Relaxed structures from a DFT study of Nb at the (11-21)[1-100] symmetric tilt grain boundary in hcp Ru

They can include metastable forms and reference structures, such as a clean host or a free molecule. Learned potentials proposed many of the starting structures, and made any amorphous part.

A slab (NbRu159, net moment 3.3 μB), relaxed in r2SCAN with the first 28 atoms held:
160
Lattice="9.3673 0 0 -4.6836 8.9433 0 0 0 37.85" pbc="T T F"
Ru 1.324 0.808 16.659
Ru 6.008 0.808 16.659
Ru -1.018 5.279 16.659
Ru 3.666 5.279 16.659
Ru -0.171 2.824 17.26
Ru 4.512 2.824 17.26
Ru -2.513 7.295 17.26
Ru 2.17 7.295 17.26
Ru 3.639 0.375 17.881
Ru 8.323 0.375 17.881
Ru 1.298 4.847 17.881
Ru 5.981 4.847 17.881
Ru 2.342 2.521 18.608
Ru 7.025 2.521 18.608
Ru 0 6.993 18.608
Ru 4.683 6.993 18.608
Ru 1.017 0.392 19.326
Ru 5.701 0.392 19.326
Ru -1.324 4.863 19.326
Ru 3.359 4.863 19.326
Ru 0.151 2.844 19.934
Ru 4.834 2.844 19.934
Ru -2.191 7.316 19.934
Ru 2.492 7.316 19.934
Ru 3.34 0.829 20.549
Ru 8.024 0.829 20.549
Ru 0.998 5.301 20.549
Ru 5.682 5.301 20.549
Ru 6.079 4.138 6.435
Ru 1.37 4.036 6.488
Ru 3.67 8.433 6.463
Ru -0.966 8.505 6.493
Ru 2.16 1.627 7.039
Nb 6.808 1.7 6.975
Ru -0.189 6.118 7.051
Ru 4.488 6.093 7.069
Ru -0.927 3.699 7.626
Ru 3.746 3.696 7.605
Ru -3.287 8.141 7.615
Ru 1.405 8.15 7.583
Ru -0.18 1.196 8.215
Ru 4.464 1.211 8.22
Ru -2.505 5.678 8.249
Ru 2.159 5.678 8.221
Ru 1.35 3.248 8.919
Ru 6.038 3.254 8.908
Ru -0.989 7.723 8.928
Ru 3.694 7.733 8.924
Ru 2.131 0.802 9.55
Ru 6.84 0.81 9.544
Ru -0.194 5.293 9.557
Ru 4.478 5.294 9.552
Ru -0.972 2.838 10.186
Ru 3.707 2.842 10.195
Ru -3.318 7.304 10.204
Ru 1.365 7.316 10.209
Ru -0.194 0.411 10.834
Ru 4.482 0.406 10.831
Ru -2.534 4.878 10.844
Ru 2.145 4.876 10.842
Ru 1.365 2.433 11.501
Ru 6.046 2.432 11.49
Ru -0.977 6.907 11.5
Ru 3.706 6.909 11.501
Ru -0.193 4.464 12.13
Ru 4.491 4.467 12.129
Ru -2.537 8.937 12.135
Ru 2.145 8.937 12.14
Ru -0.98 2.03 12.766
Ru 3.704 2.032 12.761
Ru -3.322 6.503 12.772
Ru 1.359 6.5 12.767
Ru 2.147 4.063 13.411
Ru 6.83 4.06 13.413
Ru -0.196 8.535 13.414
Ru 4.49 8.535 13.413
Ru 1.365 1.62 14.066
Ru 6.045 1.621 14.067
Ru -0.977 6.089 14.066
Ru 3.706 6.09 14.064
Ru -0.199 3.65 14.715
Ru 4.485 3.651 14.715
Ru -2.541 8.121 14.718
Ru 2.141 8.124 14.709
Ru 3.701 1.198 15.354
Ru 8.385 1.2 15.353
Ru 1.36 5.67 15.354
Ru 6.042 5.668 15.355
Ru 2.178 3.225 15.996
Ru 6.861 3.225 15.994
Ru -0.165 7.698 15.994
Ru 4.519 7.698 15.995
Ru 2.49 3.248 21.213
Ru 7.173 3.247 21.212
Ru 0.148 7.719 21.213
Ru 4.832 7.719 21.213
Ru -1.38 5.693 21.85
Ru 3.304 5.693 21.85
Ru 0.962 1.221 21.85
Ru 5.645 1.221 21.85
Ru 0.177 3.672 22.487
Ru 4.861 3.672 22.487
Ru -2.165 8.143 22.487
Ru 2.519 8.143 22.487
Ru 3.298 1.64 23.141
Ru 7.982 1.64 23.141
Ru 0.956 6.111 23.141
Ru 5.64 6.111 23.141
Ru 2.517 4.081 23.789
Ru 7.201 4.081 23.789
Ru 0.176 8.552 23.789
Ru 4.859 8.552 23.789
Ru 0.957 2.053 24.435
Ru 5.641 2.053 24.435
Ru -1.385 6.524 24.435
Ru 3.299 6.524 24.435
Ru 2.515 0.02 25.076
Ru 7.198 0.02 25.076
Ru 0.173 4.492 25.076
Ru 4.857 4.492 25.076
Ru 3.3 2.455 25.716
Ru 7.984 2.456 25.716
Ru 0.958 6.927 25.716
Ru 5.642 6.927 25.716
Ru 0.176 0.423 26.351
Ru 4.86 0.423 26.351
Ru -2.165 4.894 26.351
Ru 2.518 4.894 26.351
Ru 0.955 2.869 27.009
Ru 5.639 2.869 27.009
Ru -1.387 7.341 27.009
Ru 3.297 7.341 27.009
Ru 2.52 0.831 27.65
Ru 7.203 0.831 27.649
Ru 0.178 5.302 27.65
Ru 4.861 5.302 27.65
Ru -1.389 3.279 28.304
Ru 3.295 3.279 28.304
Ru -3.731 7.751 28.304
Ru 0.953 7.751 28.304
Ru 0.164 1.25 28.927
Ru 4.847 1.25 28.927
Ru -2.178 5.721 28.927
Ru 2.505 5.721 28.927
Ru 0.974 3.681 29.625
Ru 5.658 3.681 29.625
Ru -1.368 8.153 29.625
Ru 3.316 8.153 29.625
Ru 2.541 1.672 30.236
Ru 7.225 1.672 30.236
Ru 0.199 6.144 30.236
Ru 4.883 6.144 30.236
Ru -1.375 4.098 30.796
Ru 3.308 4.098 30.796
Ru -3.717 8.57 30.796
Ru 0.967 8.57 30.796
Ru 0.185 2.038 31.352
Ru 4.869 2.038 31.352
Ru -2.157 6.51 31.352
Ru 2.527 6.51 31.352

A slab (NbRu159, net moment 0.9 μB), relaxed in r2SCAN with the first 28 atoms held:
160
Lattice="9.3673 0 0 -4.6836 8.9433 0 0 0 37.85" pbc="T T F"
Ru 1.324 0.808 16.659
Ru 6.008 0.808 16.659
Ru -1.018 5.279 16.659
Ru 3.666 5.279 16.659
Ru -0.171 2.824 17.26
Ru 4.512 2.824 17.26
Ru -2.513 7.295 17.26
Ru 2.17 7.295 17.26
Ru 3.639 0.375 17.881
Ru 8.323 0.375 17.881
Ru 1.298 4.847 17.881
Ru 5.981 4.847 17.881
Ru 2.342 2.521 18.608
Ru 7.025 2.521 18.608
Ru 0 6.993 18.608
Ru 4.683 6.993 18.608
Ru 1.017 0.392 19.326
Ru 5.701 0.392 19.326
Ru -1.324 4.863 19.326
Ru 3.359 4.863 19.326
Ru 0.151 2.844 19.934
Ru 4.834 2.844 19.934
Ru -2.191 7.316 19.934
Ru 2.492 7.316 19.934
Ru 3.34 0.829 20.549
Ru 8.024 0.829 20.549
Ru 0.998 5.301 20.549
Ru 5.682 5.301 20.549
Ru 1.372 4.048 6.492
Ru 6.055 4.048 6.492
Ru -0.971 8.52 6.492
Ru 3.713 8.52 6.492
Ru 2.156 1.632 7.057
Ru 6.84 1.631 7.057
Ru -0.186 6.103 7.057
Ru 4.498 6.104 7.057
Ru -0.954 3.68 7.615
Ru 3.73 3.68 7.615
Ru -3.296 8.152 7.615
Ru 1.388 8.152 7.615
Ru -0.177 1.22 8.223
Ru 4.507 1.22 8.223
Ru -2.519 5.691 8.223
Ru 2.165 5.691 8.223
Ru 1.351 3.26 8.921
Ru 6.035 3.26 8.921
Ru -0.991 7.732 8.921
Ru 3.693 7.732 8.921
Ru 2.139 0.818 9.547
Ru 6.823 0.818 9.547
Ru -0.203 5.289 9.547
Ru 4.481 5.289 9.547
Ru -0.976 2.84 10.2
Ru 3.707 2.84 10.2
Ru -3.318 7.312 10.2
Ru 1.366 7.311 10.2
Ru -0.197 0.406 10.841
Ru 4.487 0.406 10.841
Ru -2.539 4.878 10.841
Ru 2.145 4.878 10.841
Ru 1.364 2.434 11.499
Ru 6.047 2.434 11.499
Ru -0.978 6.906 11.499
Ru 3.706 6.906 11.499
Ru -0.194 4.467 12.131
Ru 4.49 4.467 12.131
Ru -2.536 8.939 12.131
Ru 2.148 8.939 12.131
Ru -0.981 2.031 12.766
Ru 3.703 2.031 12.766
Ru -3.322 6.503 12.767
Ru 1.361 6.503 12.767
Ru 2.146 4.063 13.412
Ru 6.83 4.063 13.412
Ru -0.196 8.534 13.412
Ru 4.488 8.534 13.412
Ru 1.364 1.619 14.066
Ru 6.048 1.619 14.065
Ru -0.978 6.091 14.066
Ru 3.706 6.091 14.066
Ru -0.199 3.651 14.716
Ru 4.484 3.651 14.716
Ru -2.541 8.122 14.716
Ru 2.143 8.122 14.716
Ru 3.701 1.198 15.354
Ru 8.385 1.198 15.355
Ru 1.359 5.67 15.354
Ru 6.043 5.67 15.354
Ru 2.177 3.227 15.995
Ru 6.861 3.226 15.995
Ru -0.165 7.698 15.995
Ru 4.519 7.698 15.995
Ru 2.489 3.247 21.212
Ru 7.174 3.248 21.212
Ru 0.148 7.72 21.212
Ru 4.831 7.718 21.21
Ru 5.646 1.221 21.85
Ru 3.304 5.693 21.85
Ru 0.96 1.222 21.851
Ru -1.381 5.694 21.851
Ru 0.177 3.672 22.488
Ru 4.861 3.671 22.486
Ru -2.165 8.144 22.487
Ru 2.521 8.144 22.488
Ru 3.298 1.641 23.142
Ru 7.982 1.642 23.142
Ru 0.958 6.111 23.141
Ru 5.64 6.112 23.141
Ru 2.518 4.082 23.791
Ru 7.2 4.08 23.789
Ru 0.175 8.552 23.786
Ru 4.861 8.556 23.796
Ru 0.961 2.055 24.433
Ru 5.639 2.053 24.433
Ru -1.385 6.524 24.434
Ru 3.299 6.522 24.437
Ru 2.515 0.021 25.076
Ru 7.195 0.019 25.074
Ru 0.171 4.491 25.074
Ru 4.855 4.493 25.076
Ru 3.3 2.456 25.721
Ru 7.984 2.455 25.716
Ru 0.958 6.929 25.712
Ru 5.645 6.924 25.716
Ru 0.176 0.417 26.339
Ru 4.864 0.422 26.348
Ru -2.163 4.891 26.355
Ru 2.517 4.898 26.354
Ru 0.954 2.871 27.009
Ru 5.638 2.869 27.006
Ru -1.383 7.33 27.011
Ru 3.297 7.343 27.009
Ru 4.857 5.3 27.65
Ru 2.521 0.832 27.661
Ru 7.198 0.83 27.651
Ru 0.177 5.313 27.651
Ru -1.383 3.274 28.312
Ru 3.292 3.284 28.309
Ru 0.953 7.744 28.306
Ru -3.733 7.752 28.293
Ru 4.83 1.238 28.911
Ru 0.161 1.251 28.91
Ru -2.178 5.728 28.918
Ru 2.507 5.728 28.929
Ru 5.65 3.69 29.618
Ru -1.358 8.141 29.628
Ru 3.328 8.155 29.64
Ru 0.969 3.649 29.651
Ru 2.593 1.679 30.243
Ru 7.21 1.67 30.229
Ru 0.208 6.128 30.243
Ru 4.888 6.131 30.242
Ru -1.377 4.12 30.781
Ru 3.308 4.107 30.797
Ru -3.693 8.542 30.786
Ru 0.965 8.563 30.797
Nb 0.059 1.916 31.415
Ru 4.882 2.042 31.36
Ru -2.155 6.513 31.368
Ru 2.529 6.518 31.364

A slab (NbRu159, net moment 0.6 μB), relaxed in r2SCAN with the first 28 atoms held:
160
Lattice="9.3673 0 0 -4.6836 8.9433 0 0 0 37.85" pbc="T T F"
Ru 1.324 0.808 16.659
Ru 6.008 0.808 16.659
Ru -1.018 5.279 16.659
Ru 3.666 5.279 16.659
Ru -0.171 2.824 17.26
Ru 4.512 2.824 17.26
Ru -2.513 7.295 17.26
Ru 2.17 7.295 17.26
Ru 3.639 0.375 17.881
Ru 8.323 0.375 17.881
Ru 1.298 4.847 17.881
Ru 5.981 4.847 17.881
Ru 2.342 2.521 18.608
Ru 7.025 2.521 18.608
Ru 0 6.993 18.608
Ru 4.683 6.993 18.608
Ru 1.017 0.392 19.326
Ru 5.701 0.392 19.326
Ru -1.324 4.863 19.326
Ru 3.359 4.863 19.326
Ru 0.151 2.844 19.934
Ru 4.834 2.844 19.934
Ru -2.191 7.316 19.934
Ru 2.492 7.316 19.934
Ru 3.34 0.829 20.549
Ru 8.024 0.829 20.549
Ru 0.998 5.301 20.549
Ru 5.682 5.301 20.549
Ru 1.371 4.048 6.491
Ru 6.055 4.048 6.491
Ru -0.971 8.52 6.491
Ru 3.713 8.52 6.491
Ru 2.156 1.632 7.057
Ru 6.84 1.631 7.057
Ru -0.186 6.103 7.057
Ru 4.498 6.103 7.057
Ru -0.954 3.68 7.615
Ru 3.73 3.68 7.615
Ru -3.296 8.151 7.615
Ru 1.388 8.152 7.615
Ru -0.177 1.22 8.223
Ru 4.507 1.22 8.223
Ru -2.519 5.691 8.223
Ru 2.165 5.691 8.223
Ru 1.351 3.26 8.921
Ru 6.035 3.26 8.921
Ru -0.991 7.732 8.921
Ru 3.693 7.732 8.921
Ru 2.139 0.818 9.547
Ru 6.823 0.818 9.547
Ru -0.202 5.289 9.547
Ru 4.481 5.289 9.547
Ru -0.976 2.84 10.2
Ru 3.707 2.84 10.2
Ru -3.318 7.312 10.2
Ru 1.366 7.312 10.2
Ru -0.197 0.406 10.841
Ru 4.487 0.406 10.841
Ru -2.538 4.878 10.841
Ru 2.145 4.878 10.841
Ru 1.364 2.434 11.499
Ru 6.047 2.434 11.499
Ru -0.978 6.906 11.499
Ru 3.706 6.906 11.499
Ru -0.194 4.467 12.131
Ru 4.49 4.467 12.131
Ru -2.536 8.939 12.131
Ru 2.148 8.939 12.131
Ru -0.981 2.031 12.766
Ru 3.703 2.031 12.766
Ru -3.322 6.503 12.766
Ru 1.361 6.503 12.766
Ru 2.146 4.063 13.412
Ru 6.83 4.063 13.412
Ru -0.196 8.534 13.412
Ru 4.488 8.534 13.412
Ru 1.364 1.62 14.065
Ru 6.048 1.619 14.065
Ru -0.978 6.091 14.065
Ru 3.706 6.091 14.066
Ru -0.199 3.651 14.716
Ru 4.485 3.65 14.716
Ru -2.541 8.122 14.716
Ru 2.143 8.122 14.716
Ru 3.701 1.198 15.355
Ru 8.385 1.198 15.355
Ru 1.359 5.67 15.355
Ru 6.043 5.67 15.354
Ru 2.178 3.226 15.995
Ru 6.861 3.227 15.995
Ru -0.164 7.698 15.995
Ru 4.519 7.698 15.995
Ru 2.49 3.247 21.213
Ru 7.174 3.247 21.212
Ru 0.148 7.72 21.212
Ru 4.831 7.72 21.212
Ru -1.38 5.694 21.85
Ru 3.303 5.692 21.85
Ru 0.962 1.222 21.852
Ru 5.646 1.222 21.851
Ru 0.177 3.671 22.488
Ru 4.861 3.672 22.488
Ru -2.163 8.145 22.491
Ru 2.519 8.143 22.486
Ru 3.3 1.641 23.14
Ru 7.982 1.64 23.141
Ru 0.957 6.111 23.143
Ru 5.64 6.111 23.143
Ru 2.517 4.079 23.79
Ru 7.2 4.081 23.788
Ru 0.175 8.553 23.789
Ru 4.858 8.553 23.788
Ru 0.957 2.053 24.438
Ru 5.64 2.053 24.436
Ru -1.383 6.52 24.433
Ru 3.299 6.526 24.43
Ru 2.518 0.018 25.069
Ru 7.197 0.02 25.072
Ru 0.173 4.491 25.08
Ru 4.855 4.493 25.075
Ru 3.302 2.455 25.721
Ru 7.985 2.458 25.713
Ru 0.957 6.925 25.722
Ru 5.642 6.929 25.713
Ru 0.174 0.424 26.356
Ru 4.864 0.427 26.358
Ru -2.163 4.892 26.351
Ru 2.514 4.899 26.351
Ru 0.958 2.865 27.024
Ru 5.64 2.875 27.006
Ru -1.386 7.337 27.004
Ru 3.293 7.335 27.007
Ru 2.505 0.83 27.639
Ru 7.207 0.823 27.651
Ru 0.179 5.302 27.656
Ru 4.859 5.32 27.651
Ru -1.379 3.278 28.301
Ru 3.29 3.271 28.314
Ru -3.727 7.751 28.3
Ru 0.95 7.75 28.313
Ru 0.17 1.237 28.916
Ru 4.876 1.259 28.927
Ru -2.186 5.705 28.918
Ru 2.498 5.701 28.935
Ru 5.662 3.682 29.608
Ru -1.376 8.14 29.605
Ru 3.299 8.146 29.605
Ru 0.959 3.672 29.659
Ru 7.231 1.662 30.224
Ru 4.887 6.148 30.218
Ru 0.201 6.146 30.253
Nb 2.614 1.64 30.377
Ru -1.385 4.122 30.792
Ru 3.374 4.115 30.823
Ru -3.772 8.545 30.825
Ru 0.938 8.591 30.804
Ru 0.099 1.948 31.392
Ru 4.936 2.099 31.414
Ru -2.157 6.543 31.352
Ru 2.516 6.525 31.351
